Simulation summary

With r²SCAN, we obtain for Al2MgCa4 in R-3m a first-neighbor distance r(Ca–Al) of 3.17 angstrom and a first-neighbor distance r(Ca–Mg) of 3.32 angstrom. Calculations on MgCo4Al8 in I4/mmm with r²SCAN yield a partial DOS of Co 3d states at EF per eV and Co atom of 0.76 and a partial DOS of Al 3p states at EF per eV and Al atom of 0.24. Calculations on C14H20N2O3S in P-1 with r2SCAN+rVV10 yield an average Bader volume of C of 9.4 Å3, an average Bader volume of H of 6.4 Å3, an average Bader volume of O of 17.7 Å3, an average Bader volume of N of 13.0 Å3 and an average Bader volume of S of 5.6 Å3. With HSE06, we obtain for Sr4F9 in I4/mmm a maximum magnitude of the atomic-sphere moment μ(F) of 0.73 μ_B. Calculations on SrCaCu2 in R3m with r2SCAN+rVV10 yield a mean atomic volume of 28.3 Å3/atom. With r²SCAN, we obtain for Mo3Nb2 in P4/mmm a worst-axis ρ0λ of 8.60 ×10⁻¹⁶ Ω m². With r²SCAN, we obtain for Au3YSi2 in C2/m an average Bader volume of Y of 15.2 Å3, an average Bader volume of Au of 22.9 Å3 and an average Bader volume of Si of 14.7 Å3. With r²SCAN, we obtain for Pt5IrHf2 in Pbam an average interband ε₂ between 800 and 2500 nm of 20.